Computed values

MoSn2 in P6222; r²SCAN+rVV10; bulk modulus K 131 GPa
Li2EuGeSe4 in I-42m, tetragonal; DFT-r2SCAN; bulk modulus K 38 GPa